Calculated properties

Crystal	Symmetry	Functional	Result
RbCsCaH₄	I4mm	PBEsol	C13 7.67 GPa; C33 33.28 GPa; C44 8.75 GPa; VRH Poisson's ratio 0.224; polycrystalline longitudinal sound velocity 3.422 km s⁻¹; speed of sound (shear waves, polycrystal) 2.041 km s⁻¹
RbRhTe₂	R3̄m	PBEsol	C13 27.16 GPa; C33 53.00 GPa; C44 21.79 GPa; VRH Poisson's ratio 0.276; polycrystalline longitudinal sound velocity 3.455 km s⁻¹; speed of sound (shear waves, polycrystal) 1.923 km s⁻¹
KMg₄Sb₃	P4/mmm	AM05	C13 9.14 GPa; C33 35.45 GPa; C44 1.86 GPa; VRH Poisson's ratio 0.340
Cs2La2SSe3	P3m1	PBEsol	C13 22.13 GPa; C33 60.25 GPa; C44 18.97 GPa; VRH Poisson's ratio 0.273; polycrystalline longitudinal sound velocity 3.501 km s⁻¹; speed of sound (shear waves, polycrystal) 1.956 km s⁻¹
Cs₂GeCl₅I	I4mm	PBEsol	C13 7.84 GPa; C33 13.49 GPa; C44 7.37 GPa; VRH Poisson's ratio 0.263; polycrystalline longitudinal sound velocity 2.259 km s⁻¹; speed of sound (shear waves, polycrystal) 1.281 km s⁻¹
MgLuNO	P4/mmm	r2SCAN	C13 93.14 GPa; C33 387.2 GPa; C44 139.0 GPa; VRH Poisson's ratio 0.191; polycrystalline longitudinal sound velocity 6.638 km s⁻¹; speed of sound (shear waves, polycrystal) 4.102 km s⁻¹
BaZnGa	P-6m2	PBEsol	C13 23.48 GPa; C33 56.58 GPa; C44 13.07 GPa; directionally averaged bare plasma frequency 4.351 eV; in-plane Drude plasma frequency 5.047 eV; ω_p ∥ c 2.420 eV
ZnGa₂SnN₄	I4̄	PBEsol	C13 136.0 GPa; C33 228.3 GPa; C44 123.0 GPa; VRH Poisson's ratio 0.285; polycrystalline longitudinal sound velocity 6.642 km s⁻¹; speed of sound (shear waves, polycrystal) 3.640 km s⁻¹
CsRb₂Au₃Sb₂	R3̄m	PBEsol	C13 14.74 GPa; C33 40.86 GPa; C44 11.27 GPa; VRH Poisson's ratio 0.295; polycrystalline longitudinal sound velocity 2.120 km s⁻¹; speed of sound (shear waves, polycrystal) 1.143 km s⁻¹
CsZnAs	P6₃/mmc	PBEsol	C13 9.15 GPa; C33 53.71 GPa; C44 14.82 GPa; VRH Poisson's ratio 0.227; polycrystalline longitudinal sound velocity 3.544 km s⁻¹; speed of sound (shear waves, polycrystal) 2.106 km s⁻¹
VPd₂Au	P4/mmm	rev-vdW-DF2	C13 148.9 GPa; C33 241.7 GPa; C44 70.45 GPa; VRH Poisson's ratio 0.355; polycrystalline longitudinal sound velocity 4.571 km s⁻¹; speed of sound (shear waves, polycrystal) 2.169 km s⁻¹
WVS₂Se₂	P3m1	rVV10	C13 13.23 GPa; C33 55.41 GPa; C44 11.67 GPa; max. atomic spin moment m_s 0.800 μB; VRH Poisson's ratio 0.254